Simulation summary

When TiIrSi in Pnma (+0.5% uniaxial strain along [001]) is calculated with MGGAC, the density of states within about 0.4 eV of the Fermi level is 0.599 states/eV per atom. When Co3AsO8 in R-3m (at 10 GPa) is calculated with PBEsol, the density of states within about 0.4 eV of the Fermi level is 0.693 states/eV per atom, the spin polarisation near the Fermi level is -63.53 % and the largest spin moment on one atom is 0.499 μB. When Cu1 Mg1 Sc1 Zn1 in P4/nmm, No. 129 is calculated with PBEsol, the density of states within about 0.4 eV of the Fermi level is 0.482 states/eV per atom. When C9H7Sb3 in P-1, No. 2 is calculated with BEEF-vdW, the density of states within about 0.4 eV of the Fermi level is 0.115 states/eV per atom. We ran r²SCAN on Ni4Cu5Sn3 in P3m1 (+1% biaxial strain in the (11-20) plane, other dimensions held) and found that its density of states within about 0.4 eV of the Fermi level is 0.462 states/eV per atom, its energy relative to the unstrained cell is 2.786 meV/atom and its mean in-plane stress, positive in tension is 3.263 GPa. We ran PBEsol on Cu2 Fe1 Ni9 in P4/mmm, No. 123 (uniaxial strain ∥ [001]: +2.4%) and found that its density of states within about 0.4 eV of the Fermi level is 1.192 states/eV per atom, its spin polarisation near the Fermi level is -49.76 %, its largest spin moment on one atom is 2.727 μB, its energy relative to the unstrained cell is 2.882 meV/atom and its uniaxial stress, positive in tension is 3.783 GPa. We ran r²SCAN on Co5 Nb2 Ni4 W1 in Pmm2, No. 25 and found that its density of states within about 0.4 eV of the Fermi level is 0.512 states/eV per atom and its spin polarisation near the Fermi level is -16.23 %. We ran r²SCAN on Cd6 S3 Se4 Sn1 in Cm, No. 8 ((001) in-plane biaxial strain of +1%) and found that its density of states within about 0.4 eV of the Fermi level is 0.053 states/eV per atom, its energy relative to the unstrained cell is 1.368 meV/atom and its mean in-plane stress, positive in tension is 1.151 GPa. When Nb15 Ti1 in Pm-3m, No. 221 ((110) in-plane biaxial strain of +1.6%) is calculated with r²SCAN+D3(BJ)-ATM, the density of states within about 0.4 eV of the Fermi level is 1.376 states/eV per atom, the energy relative to the unstrained cell is 3.623 meV/atom and the mean in-plane stress, positive in tension is 1.506 GPa. When Co3 Fe2 Re3 in Pm, No. 6 is calculated with r²SCAN (remark: doubtful), the density of states within about 0.4 eV of the Fermi level is 0.814 states/eV per atom, the spin polarisation near the Fermi level is -5.64 % and the largest spin moment on one atom is 2.931 μB. When As1 Hf2 Mg2 Sb1 in Cmcm, No. 63 ((001) in-plane biaxial strain of +1%) is calculated with optB88-vdW, the density of states within about 0.4 eV of the Fermi level is 0.426 states/eV per atom. When Au2GaSe3 in Cc is calculated with LDA, the density of states within about 0.4 eV of the Fermi level is 0.405 states/eV per atom.